| compound | system | method | average in-plane Young's modulus of the sheet [N/m] |
|---|---|---|---|
| platinum disulfide (PtS2) | sheet | PET-OMAD-S+D3(BJ) (machine-learned potential) | 64.03 |
| W2MoTe6 | sheet | Stillinger-Weber (force field) | 82.66 |
| zirconium diselenide (ZrSe2) | sheet | SevenNet-l3i5 (machine-learned potential) | 50.17 |
| molybdenum diselenide (MoSe2) | sheet | DFT-LDA | 116.6 |
| germanium monosulfide (GeS) | sheet | rev-vdW-DF2 | 26.34 |
| indium monosulfide (InS) | sheet | PBE+D3(BJ) | 54.62 |
| SnSSe | sheet | PET-OMat-S (machine-learned potential) | 55.94 |
| lead iodide (PbI2) | sheet | PBE+D3 | 13.99 |
| GeSc2S4 | sheet | DFT-LDA | 131.2 |
| GaInSe2 | sheet | DFT-LDA | 61.80 |
| phosphorus (P) | sheet | DFT (PBEsol) | 54.26 |
| CsF | sheet | r2SCAN meta-GGA | 24.13 |
| zirconium trisulfide (ZrS3) | sheet | PET-MAD-S 1.6 (machine-learned potential) | 88.29 |
| molybdenum ditelluride (MoTe2) | sheet | DFT (PBE) | 77.25 |
| SnPbAs2 | sheet | DFT (PBE) | 48.00 |
| MoSSe | sheet | MACE-MPA-0 (machine-learned potential) | 86.99 |
| ReNbS4 | sheet | PET-OMat-S (machine-learned potential) | 112.6 |
| Sn2NBr | sheet | PET-OMAD-S (machine-learned potential) | 64.57 |
| tungsten diselenide (WSe2) | sheet | rev-vdW-DF2 | 120.2 |
| bismuth selenide (Bi2Se3) | sheet | DFT (PBE) | 60.33 |
| molybdenum disulfide (MoS2) | sheet | DFT (PBE) | 124.6 |
| Hf2N2FBr | sheet | DFT (PBE) | 81.73 |
| tin diselenide (SnSe2) | sheet | DFT (PBE) | 53.98 |
| GaS | sheet | DFT (PBE) | 79.47 |
| cadmium selenide (CdSe) | sheet | PET-OMAD-S (machine-learned potential) | 25.19 |
| PtSnSe4 | sheet | DFT (PBEsol) | 67.06 |
| gallium selenide (GaSe) | sheet | r2SCAN meta-GGA | 77.34 |
| Pb2SSe | sheet | DFT (PBEsol) | 48.91 |
| indium monotelluride (InTe) | sheet | DFT (PBE) | 18.90 |
| tungsten disulfide (WS2) | sheet | DFT-LDA | 151.8 |
| bismuth chloride (BiCl3) | sheet | DFT (PBEsol) | 6.71 |
| TiHfSeSTe2 | sheet | MACE-MPA-0 (machine-learned potential) | 49.27 |